Calculations on ordered MoS1.5Se0.5 (P21/m, no. 11) (biaxially strained by +1.2% in the (001) plane) with r2SCAN+D3(BJ) yield a length of lattice vector a of 5.608 angstrom, a b lattice parameter of 3.240 angstrom, a unit-cell edge length c of 12.49 angstrom, a theoretical density of 5.372 g/cm^3, a mean distance to the closest neighbouring atom of 2.428 angstrom and a shortest Se nearest-neighbour distance of 2.527 angstrom.